the thorium arsenide ThAs (space group P6_3/mmc) was studied in r2SCAN meta-GGA, where its formation enthalpy equals -1.4 eV per atom. Within r2SCAN+rVV10, Na4SrP2 (space group R-3m) is found to have a formation enthalpy of -0.7 eV per atom. AgSbP2S6 (space group R-3) was studied in r2SCAN meta-GGA, where its formation enthalpy equals -0.3 eV per atom. Pd3SnPo (space group P-6m2) was studied in r2SCAN meta-GGA, where its formation enthalpy equals -0.3 eV per atom. tetragonal inverse spinel Mg2SnO4 was studied in HSE06 hybrid DFT, where its formation enthalpy equals -2.3 eV per atom. Within r2SCANh, the barium manganese zinc phosphide BaMnZnP2 (space group I-4m2) is found to have a formation enthalpy of -1.0 eV per atom. Measurements on AuZn (Pm-3m) find a formation enthalpy of -0.239 eV/atom (298 K). B2 AuZn was studied in r2SCAN meta-GGA, where its formation enthalpy equals -0.2 eV per atom. Mg2Tl (space group Pnma) was studied in r2SCAN meta-GGA, where its formation enthalpy equals -0.1 eV per atom. the calcium indium iodide CaIn4I6 (space group P4/mnc) was studied in r2SCAN+rVV10, where its formation enthalpy equals -0.9 eV per atom. GaSeCl (space group Pca2_1) was studied in HSE06+D3, where its formation enthalpy equals -1.0 eV per atom. Within r2SCAN+rVV10, Cs2PoI6 (space group Fm-3m) is found to have a formation enthalpy of -1.0 eV per atom. HNO3 (space group Cmc2_1) was studied in r2SCAN+rVV10, where its formation enthalpy equals -0.5 eV per atom. Within r2SCAN meta-GGA, CuBe2BS4 (space group Pmn2_1) is found to have a formation enthalpy of -0.8 eV per atom. Within r2SCAN meta-GGA, Al3BC (space group P63/mmc) is found to have a formation enthalpy of 0.0 eV per atom. Within r2SCAN+rVV10, NbSeCl (space group R3m) is found to have a formation enthalpy of -1.3 eV per atom. Within HSE06 hybrid DFT, Bi2CdGeO6 (space group Cc) is found to have a formation enthalpy of -1.3 eV per atom.